compound & symmetry & functional & result \\
\hline
ScSi$_3$ & #63 & DFT-r2SCAN & bare conduction-electron plasma energy E$_p$ 5.42 eV; minimum Drude plasma frequency over polarization directions 3.57 eV; lowest-energy plasmon 17.52 eV; LSPR quality factor −ε′/ε″ (λ = 633 nm) 0.03; solar absorptance at zero transmittance 38 %; luminous transmittance T$_{lum}$ for a 10 nm thin film 18 % \\
SrAg9Sn2 & R-3m & DFT-r2SCAN & bare conduction-electron plasma energy E$_p$ 4.16 eV; minimum Drude plasma frequency over polarization directions 3.97 eV; lowest-energy plasmon 8.78 eV; LSPR quality factor −ε′/ε″ (λ = 633 nm) 1.3; solar absorptance at zero transmittance 27 %; luminous transmittance T$_{lum}$ for a 10 nm thin film 32 % \\
LaAl$_8$ & #139 & DFT-r2SCAN & bare conduction-electron plasma energy E$_p$ 6.45 eV; minimum Drude plasma frequency over polarization directions 6.21 eV; lowest-energy plasmon 14.37 eV; LSPR quality factor −ε′/ε″ (λ = 633 nm) 0.92; solar absorptance at zero transmittance 20 %; luminous transmittance T$_{lum}$ for a 10 nm thin film 11 % \\
Li$_2$MgPd$_2$ZnGa$_2$ & #115 & DFT-r2SCAN & bare conduction-electron plasma energy E$_p$ 7.62 eV; minimum Drude plasma frequency over polarization directions 7.14 eV; lowest-energy plasmon 13.65 eV; LSPR quality factor −ε′/ε″ (λ = 633 nm) 2.9; solar absorptance at zero transmittance 23 %; luminous transmittance T$_{lum}$ for a 10 nm thin film 58 % \\
In$_3$Sb & #194 & r2SCAN+rVV10 & bare conduction-electron plasma energy E$_p$ 5.25 eV; minimum Drude plasma frequency over polarization directions 4.45 eV; lowest-energy plasmon 11.90 eV; LSPR quality factor −ε′/ε″ (λ = 633 nm) 1.1; solar absorptance at zero transmittance 18 %; luminous transmittance T$_{lum}$ for a 10 nm thin film 9 % \\
ScAgAl$_2$ & #123 & DFT-r2SCAN & bare conduction-electron plasma energy E$_p$ 5.80 eV; lowest-energy plasmon 14.23 eV; LSPR quality factor −ε′/ε″ (λ = 633 nm) 0.09; solar absorptance at zero transmittance 38 %; luminous transmittance T$_{lum}$ for a 10 nm thin film 26 %; spectral width of the hyperbolic regime 0.00 eV \\
SrPtGe2Si & I4mm & DFT-r2SCAN & bare conduction-electron plasma energy E$_p$ 5.06 eV; minimum Drude plasma frequency over polarization directions 4.52 eV; lowest-energy plasmon 14.57 eV; LSPR quality factor −ε′/ε″ (λ = 633 nm) 0.18; solar absorptance at zero transmittance 42 %; luminous transmittance T$_{lum}$ for a 10 nm thin film 34 % \\
Zr$_3$Sn & #63 & DFT-r2SCAN & bare conduction-electron plasma energy E$_p$ 2.85 eV; minimum Drude plasma frequency over polarization directions 2.56 eV; lowest-energy plasmon 16.34 eV; solar absorptance at zero transmittance 44 %; luminous transmittance T$_{lum}$ for a 10 nm thin film 23 %; spectral width of the hyperbolic regime 0.00 eV \\
EuNi$_5$ & #191 & DFT-r2SCAN & bare conduction-electron plasma energy E$_p$ 4.09 eV; minimum Drude plasma frequency over polarization directions 3.87 eV; LSPR quality factor −ε′/ε″ (λ = 633 nm) 0.29; solar absorptance at zero transmittance 36 %; luminous transmittance T$_{lum}$ for a 10 nm thin film 22 %; average interband dielectric loss factor ε″ over the 800–2500 nm band 38 \\
ZrNb$_3$Sn$_2$C$_2$ & #156 & DFT-r2SCAN & bare conduction-electron plasma energy E$_p$ 4.84 eV; minimum Drude plasma frequency over polarization directions 2.94 eV; lowest-energy plasmon 17.92 eV; solar absorptance at zero transmittance 42 %; luminous transmittance T$_{lum}$ for a 10 nm thin film 30 %; spectral width of the hyperbolic regime 0.00 eV \\
Mg$_2$Pt$_9$Zn & #123 & DFT-r2SCAN & bare conduction-electron plasma energy E$_p$ 5.87 eV; minimum Drude plasma frequency over polarization directions 5.51 eV; lowest-energy plasmon 20.20 eV; LSPR quality factor −ε′/ε″ (λ = 633 nm) 0.30; solar absorptance at zero transmittance 31 %; luminous transmittance T$_{lum}$ for a 10 nm thin film 16 % \\
Zr$_2$VAgN & #123 & DFT-r2SCAN & bare conduction-electron plasma energy E$_p$ 3.12 eV; minimum Drude plasma frequency over polarization directions 2.53 eV; lowest-energy plasmon 13.27 eV; solar absorptance at zero transmittance 47 %; luminous transmittance T$_{lum}$ for a 10 nm thin film 20 %; spectral width of the hyperbolic regime 0.00 eV \\
Ca$_6$AuBi$_5$ & #65 & r2SCAN+rVV10 & bare conduction-electron plasma energy E$_p$ 4.86 eV; minimum Drude plasma frequency over polarization directions 4.17 eV; lowest-energy plasmon 11.28 eV; LSPR quality factor −ε′/ε″ (λ = 633 nm) 0.52; solar absorptance at zero transmittance 42 %; luminous transmittance T$_{lum}$ for a 10 nm thin film 41 % \\
La2RhAg & R3m & DFT-r2SCAN & bare conduction-electron plasma energy E$_p$ 2.56 eV; minimum Drude plasma frequency over polarization directions 2.34 eV; lowest-energy plasmon 10.57 eV; solar absorptance at zero transmittance 46 %; luminous transmittance T$_{lum}$ for a 10 nm thin film 28 %; spectral width of the hyperbolic regime 0.00 eV \\
SrAl$_2$ & #74 & DFT-r2SCAN & bare conduction-electron plasma energy E$_p$ 2.42 eV; minimum Drude plasma frequency over polarization directions 1.86 eV; lowest-energy plasmon 12.22 eV; solar absorptance at zero transmittance 43 %; luminous transmittance T$_{lum}$ for a 10 nm thin film 14 %; spectral width of the hyperbolic regime 0.00 eV \\
Y$_6$GeSi$_2$Te$_3$ & #12 & r2SCAN+rVV10 & bare conduction-electron plasma energy E$_p$ 1.87 eV; minimum Drude plasma frequency over polarization directions 1.70 eV; lowest-energy plasmon 15.26 eV; solar absorptance at zero transmittance 61 %; luminous transmittance T$_{lum}$ for a 10 nm thin film 41 %; spectral width of the hyperbolic regime 0.00 eV \\
VMn$_5$Si$_2$ & #166 & DFT-r2SCAN & bare conduction-electron plasma energy E$_p$ 2.50 eV; minimum Drude plasma frequency over polarization directions 2.38 eV; lowest-energy plasmon 22.07 eV; solar absorptance at zero transmittance 47 %; luminous transmittance T$_{lum}$ for a 10 nm thin film 15 %; spectral width of the hyperbolic regime 0.00 eV \\
SrTi$_2$Ir$_2$ & #139 & DFT-r2SCAN & bare conduction-electron plasma energy E$_p$ 2.89 eV; lowest-energy plasmon 11.44 eV; solar absorptance at zero transmittance 51 %; luminous transmittance T$_{lum}$ for a 10 nm thin film 28 %; spectral width of the hyperbolic regime 0.00 eV; average interband dielectric loss factor ε″ over the 800–2500 nm band 22 \\
Ni$_5$Ir$_4$Si$_4$ & #87 & DFT-r2SCAN & bare conduction-electron plasma energy E$_p$ 3.76 eV; minimum Drude plasma frequency over polarization directions 3.68 eV; lowest-energy plasmon 23.30 eV; LSPR quality factor −ε′/ε″ (λ = 633 nm) 0.18; solar absorptance at zero transmittance 40 %; luminous transmittance T$_{lum}$ for a 10 nm thin film 24 % \\
Sc$_3$Ag$_2$Zn$_4$ & #12 & DFT-r2SCAN & bare conduction-electron plasma energy E$_p$ 4.50 eV; minimum Drude plasma frequency over polarization directions 3.65 eV; lowest-energy plasmon 12.34 eV; LSPR quality factor −ε′/ε″ (λ = 633 nm) 0.57; solar absorptance at zero transmittance 37 %; luminous transmittance T$_{lum}$ for a 10 nm thin film 38 % \\
La3Te2S & C2/m & r2SCAN+rVV10 & bare conduction-electron plasma energy E$_p$ 2.71 eV; minimum Drude plasma frequency over polarization directions 1.58 eV; lowest-energy plasmon 10.94 eV; solar absorptance at zero transmittance 52 %; luminous transmittance T$_{lum}$ for a 10 nm thin film 72 %; spectral width of the hyperbolic regime 0.04 eV \\
Ba$_2$Mg$_3$GaGe$_4$ & #115 & DFT-r2SCAN & bare conduction-electron plasma energy E$_p$ 4.38 eV; minimum Drude plasma frequency over polarization directions 0.47 eV; lowest-energy plasmon 11.95 eV; solar absorptance at zero transmittance 47 %; luminous transmittance T$_{lum}$ for a 10 nm thin film 23 %; spectral width of the hyperbolic regime 0.75 eV \\
In4Sn5Bi & P4/mmm & DFT-r2SCAN & bare conduction-electron plasma energy E$_p$ 8.37 eV; minimum Drude plasma frequency over polarization directions 7.37 eV; lowest-energy plasmon 12.27 eV; LSPR quality factor −ε′/ε″ (λ = 633 nm) 1.4; solar absorptance at zero transmittance 13 %; luminous transmittance T$_{lum}$ for a 10 nm thin film 12 % \\
Sc$_3$Hf$_4$NbN$_8$ & #166 & DFT-r2SCAN & bare conduction-electron plasma energy E$_p$ 5.40 eV; minimum Drude plasma frequency over polarization directions 5.30 eV; lowest-energy plasmon 2.81 eV; optical transparency window width ΔE above the plasmon 0.00 eV; LSPR quality factor −ε′/ε″ (λ = 633 nm) 3.4; solar absorptance at zero transmittance 27 % \\
MgIrCuGa & F-43m & DFT-r2SCAN & bare conduction-electron plasma energy E$_p$ 7.13 eV; lowest-energy plasmon 17.95 eV; LSPR quality factor −ε′/ε″ (λ = 633 nm) 0.95; solar absorptance at zero transmittance 30 %; luminous transmittance T$_{lum}$ for a 10 nm thin film 43 %; average interband dielectric loss factor ε″ over the 800–2500 nm band 29 \\
Sr3Ga3Ge2 & Cmcm & DFT-r2SCAN & bare conduction-electron plasma energy E$_p$ 2.62 eV; minimum Drude plasma frequency over polarization directions 1.36 eV; lowest-energy plasmon 12.31 eV; solar absorptance at zero transmittance 52 %; luminous transmittance T$_{lum}$ for a 10 nm thin film 27 %; spectral width of the hyperbolic regime 0.38 eV \\
La$_8$AgIn$_2$ & #71 & DFT-r2SCAN & bare conduction-electron plasma energy E$_p$ 2.39 eV; minimum Drude plasma frequency over polarization directions 2.27 eV; lowest-energy plasmon 10.49 eV; LSPR quality factor −ε′/ε″ (λ = 633 nm) 0.39; solar absorptance at zero transmittance 35 %; luminous transmittance T$_{lum}$ for a 10 nm thin film 22 % \\
RhPtGe$_2$ & #26 & DFT-r2SCAN & bare conduction-electron plasma energy E$_p$ 3.85 eV; minimum Drude plasma frequency over polarization directions 2.77 eV; lowest-energy plasmon 19.32 eV; solar absorptance at zero transmittance 50 %; luminous transmittance T$_{lum}$ for a 10 nm thin film 20 %; spectral width of the hyperbolic regime 0.15 eV \\
AgPd$_2$Te$_4$ & #10 & r2SCAN+rVV10 & bare conduction-electron plasma energy E$_p$ 3.44 eV; minimum Drude plasma frequency over polarization directions 3.14 eV; lowest-energy plasmon 16.26 eV; LSPR quality factor −ε′/ε″ (λ = 633 nm) 0.47; solar absorptance at zero transmittance 38 %; luminous transmittance T$_{lum}$ for a 10 nm thin film 26 % \\
CaAu$_4$As & #216 & DFT-r2SCAN & bare conduction-electron plasma energy E$_p$ 3.40 eV; lowest-energy plasmon 10.30 eV; interband threshold energy E$_{ib}$ 0.34 eV; solar absorptance at zero transmittance 50 %; luminous transmittance T$_{lum}$ for a 10 nm thin film 17 %; average interband dielectric loss factor ε″ over the 800–2500 nm band 19 \\
CuZnAl4 & I41/amd & DFT-r2SCAN & bare conduction-electron plasma energy E$_p$ 6.62 eV; lowest-energy plasmon 15.28 eV; solar absorptance at zero transmittance 37 %; luminous transmittance T$_{lum}$ for a 10 nm thin film 14 %; spectral width of the hyperbolic regime 0.00 eV; average interband dielectric loss factor ε″ over the 800–2500 nm band 14 \\
CoRhCuGe & #216 & DFT-r2SCAN & bare conduction-electron plasma energy E$_p$ 4.88 eV; lowest-energy plasmon 19.56 eV; LSPR quality factor −ε′/ε″ (λ = 633 nm) 0.22; solar absorptance at zero transmittance 38 %; luminous transmittance T$_{lum}$ for a 10 nm thin film 29 %; average interband dielectric loss factor ε″ over the 800–2500 nm band 42 \\